First-principles data

crystal & symmetry & case & theory & remark & result \\
\hline
alpha-quartz SiO$_2$ & - & pair made of germanium replacing silicon and an interstitial lithium atom, charge -1, atom: Li with 4 O at 1.74 to 2.18 Å, part of the defect & DFT-r2SCAN & - & Bader charge of Li (ground state) 0.86 e \\
Si & Fd-3m & lithium interstitial at a coherent twin boundary (CTB) lying on (111), q = +1 & r2SCAN (VASP) & - & Bader charge of Li (on the lowest site in the fault) 0.9 e; shortest Li-Si distance (on the lowest site in the fault) 2.574 Å; Bader charge of Li (far from the fault) 0.8 e; shortest Li-Si distance (far from the fault) 2.431 Å \\
an extra Li atom in amorphous Ta40W35Si25 & - & relaxed from the largest voids, mean over sites & DFT-r2SCAN & a learned potential made the glass & Bader charge of Li (at the easiest hop's saddle) 0.79 e; Bader volume of Li (at the easiest hop's saddle) 2.7 Å³; magnetic moment of Li (at the easiest hop's saddle) 0 μB; distance from Li to its nearest atom (at the easiest hop's saddle) 2.25 Å \\